Al1 As1 P1 Sb1 [Cm] by MACE-MPA-0 (machine-learned potential) (remark: without LO-TO splitting) => highest zone-center phonon 377 cm-1
C<sub>6</sub>H<sub>12</sub>N<sub>2</sub>O<sub>4</sub>Sn [C2/c] by r²SCAN+rVV10 (remark: without LO-TO splitting) => highest zone-center phonon 3162 cm-1
Ni12 Si7 Ta2 [P-3] by MACE-MPA-0 (machine-learned potential) (remark: without LO-TO splitting) => highest zone-center phonon 389 cm-1
Al3 Mg2 Rh1 [R-3m] by HSE03 (remark: without LO-TO splitting) => highest zone-center phonon 465 cm-1
Ga1 La1 N8 Sc6 [C2/m] by PET-OMAD-S (machine-learned potential) (remark: without LO-TO splitting) => highest zone-center phonon 637 cm-1
Hf1 Pt6 Y1 [P4/mmm] by DFT (PBEsol) (remark: without LO-TO splitting) => highest zone-center phonon 205 cm-1
Ag2ScTlS4 [I-4] by PET-OMat-S (machine-learned potential) (remark: without LO-TO splitting) => highest zone-center phonon 322 cm-1
NaC9H7O7 [P-1], -0.5% uniaxial strain along [001] by r²SCAN+D3(BJ) (remark: without LO-TO splitting) => highest zone-center phonon 3589 cm-1
Co1 O6 Sc2 V1 [R3] by MACE-MPA-0 (machine-learned potential) (remark: without LO-TO splitting) => highest zone-center phonon 607 cm-1
YBO2Se [Cmc21] by MACE-MPA-0+D3(BJ) (machine-learned potential) (remark: without LO-TO splitting) => highest zone-center phonon 1454 cm-1
Cd2 Hg1 Se5 Zn2 [R3m] by SevenNet-l3i5 (machine-learned potential) (remark: without LO-TO splitting) => highest zone-center phonon 203 cm-1
Fe1 Mn1 Sn1 [Pnma] by SevenNet-l3i5 (machine-learned potential) (remark: without LO-TO splitting) => highest zone-center phonon 265 cm-1